Q: What does HSE give for rhombohedral AlNaS2 [No. 166]?
A: The computed energy gap is 3.56 eV.

Task: estimate the G₀W₀@r²SCAN result for tetragonal Al5KN4O2 [No. 119].
Answer: computed G0W0 band gap 6.10 eV

Q: What does HSE give for trigonal Ca7MgO12V4 [No. 156]?
A: The formation energy from the elements is -2.77 eV atom⁻¹.

Q: What does r²SCAN give for tetragonal As2InW9 [No. 123]?
A: The mean atomic volume is 17.0 A^3/atom.

Q: What does r²SCAN give for the (21-34) surface of La3InO6 [R-3]?
A: The γ_surf is 0.94 J/m^2.

Q: What does r²SCAN give for Zr3SnO7 [Pmmn]?
A: The modulus of rigidity is 59 GPa and the elastic modulus (E) is 145 GPa.

Task: estimate the HSE result for monoclinic B2O6S [No. 5].
Answer: computed energy gap 8.53 eV

Task: estimate the r²SCAN result for orthorhombic Au3CuPa2 [No. 44].
Answer: formation energy from the elements -0.47 eV atom⁻¹

Q: What does GGA-PBEsol give for hexagonal B3NPbScYZr [No. 187]?
A: The K0 is 130 GPa.

Task: estimate the r²SCAN result for AlNbO4 [P3121] (no spin).
Answer: formation energy from the elements -2.97 eV atom⁻¹

Q: What does HSE give for orthorhombic AlC3Y3 [No. 62]?
A: The computed energy gap is 0.53 eV.

Q: What does HSE06, on the structure from r²SCAN+U give for monoclinic CoHfLa2O6 [No. 14]?
A: The ε∞ is 4.36.

Task: estimate the r²SCAN result for rhombohedral Al2CsF15Ti2 [No. 167].
Answer: net magnetization 0.00 μB/atom

Q: What does r²SCAN+rVV10 give for the (112) surface of Cs2TiTe3 [Cmcm]?
A: The γ_surf is 0.31 J/m^2.

Q: What does r²SCAN give for BaV2O5(SeO3) [Pnma]?
A: The net magnetization is 0.00 μB/atom.

Q: What does r²SCAN give for monoclinic Ge4K7NaO17Zn4 [No. 4]?
A: The mass per unit volume is 3.77 g cm⁻³ and the cohesive energy per atom is 4.12 eV atom⁻¹.

Task: estimate the r²SCAN+U result for Tl4Ca8MnTa10NbO39 [P1].
Answer: mean atomic volume 14.2 A^3/atom

Q: What does r²SCAN+rVV10, without spin-orbit coupling, at 300 K give for orthorhombic Ga2S3 (gallium(III) sulfide) [No. 36]?
A: The electron density-of-states effective mass is 0.29 m_e and the DOS effective mass md* for holes is 2.51 m_e.

Task: estimate the DD-RSH-CAM with spin-orbit coupling result for BaBPO5 [P3221].
Answer: computed DD-RSH-CAM minimum direct gap minus fundamental gap 0.00 eV

Q: What does r²SCAN give for rhombohedral Fe2As (diiron arsenide) [No. 166]?
A: The mass per unit volume is 7.54 g cm⁻³, the ΔE vs. competing phases is 36 meV atom⁻¹, the cohesive energy per atom is 4.11 eV atom⁻¹ and the density of states at the Fermi level is 0.40 per eV per atom.

Task: estimate the r²SCAN+rVV10 result for orthorhombic BiS3V [No. 62].
Answer: net magnetization 0.40 μB/atom

Q: What does r²SCAN give for cubic Os2SiTi [No. 225]?
A: The computed energy gap is 0.00 eV.

Q: What does r²SCAN give for SrReO4 [Cmcm]?
A: The modulus of rigidity is 66 GPa and the elastic modulus (E) is 166 GPa.

Q: What does r²SCAN give for Sr6Cd2As2S5 [R-3m]?
A: The computed energy gap is 1.35 eV.